DFT results

r2SCAN meta-GGA run on amorphous InGaZnO4 quenched at 3 K/ps, O atom (of a hydroxyl; neighbours Zn at 1.96 Å (which has 4 O), In at 2.17 Å (6 O); H at 0.983 Å; 0.98 Å from the defect) at interstitial H (charge +1; as a hydroxyl; nearest metals Zn at 2.3 Å, Ga at 2.4 Å, In at 2.5 Å, In at 2.8 Å and Zn at 3.0 Å) (remark: not checked against measurements; a learned potential made the glass; includes a lasting rearrangement of the glass; without the cell's charged background, about 0.2 eV higher per unit of positive charge; with the core hole its sign may differ) finished: initial-state O 1s binding-energy shift (relative to its element's mean in the defect-free film) = 0.21 eV, initial-state O 1s binding-energy shift (relative to the same atom without the defect) = 0.68 eV
r2SCAN meta-GGA run on amorphous In-Ga-Zn oxide (In:Ga:Zn = 5:1:3), O atom (bonded to 3 In and 1 Zn; 3.14 Å from the defect) at interstitial H (charge -1; as H on metal; nearest metals In at 1.8 Å, In at 2.3 Å, In at 2.4 Å, Zn at 2.7 Å and In at 3.4 Å) (remark: not checked against measurements; a learned potential made the glass; usually not the lowest form at this charge; includes a lasting rearrangement of the glass; without the cell's charged background, about 0.2 eV higher per unit of positive charge; with the core hole its sign may differ) finished: initial-state O 1s binding-energy shift (relative to its element's mean in the defect-free film) = 0.01 eV, initial-state O 1s binding-energy shift (relative to the same atom without the defect) = -0.04 eV
r2SCAN meta-GGA run on a-In–Ga–Zn–O with cation ratio In:Ga:Zn = 5:1:6, O atom (bonded to 3 In and 1 Ga; to 2 In and 1 Ga without the defect; 3.07 Å from the defect) at an O vacancy holding one H (charge +1; as H on metal; the missing O was bonded to 1 In, 1 Ga and 1 Zn; nearest metals Zn at 1.8 Å, Ga at 2.0 Å, In at 2.7 Å, Zn at 3.3 Å and Zn at 3.4 Å) (remark: not checked against measurements; a learned potential made the glass; without the cell's charged background, about 0.2 eV higher per unit of positive charge; with the core hole its sign may differ) finished: initial-state O 1s binding-energy shift (relative to its element's mean in the defect-free film) = 0.04 eV, initial-state O 1s binding-energy shift (relative to the same atom without the defect) = 0.16 eV